Calculated properties

compound	case	method	remark	oxygen-17 quadrupolar coupling C_Q [MHz]
amorphous InGaZnO₄	O atom (bonded to 3 In and 1 Zn; 2.52 Å from the defect) at interstitial H (charge -1; as H on metal; nearest metals In at 1.8 Å, In at 2.0 Å, Ga at 2.7 Å, Zn at 2.7 Å and Zn at 3.0 Å)	LAK on r2SCAN geometries	such values missed their lab check; a learned potential made the glass; usually not the lowest form at this charge; includes a lasting rearrangement of the glass	-2.35